Computed values

PBE+D3(BJ) predicts that ScSbSeTe2 (space group R3m, rhombohedral) (-3% biaxial strain in (0001), no Poisson relaxation) has an E_strained − E_unstrained of 18.19 meV per atom and a mean in-plane normal stress in the tension-positive convention of -3.684 GPa.